Computed values

SiO2 (amorphous, dried, strained and exposed Si, free OH: 1.4/nm²), C atom (in C4H10N; bonded to 3 H and C; one of 2 alike) of reacted SiH2(NEt2)2 (split into C4H12NSi (on O) and C4H10N (on Si)), coverage 0.69 per nm² / PBEsol ΔSCF on r2SCAN+rVV10 geometries (remark: its lab check passed, but had no case like this; one small patch, and a learned potential made the glass; the surface is metastable, as it has a lower form; other products may be lower) / C 1s core ionization energy (relative to the vacuum level of the surface with no adsorbate, calibrated using one experimental peak): 290.21 eV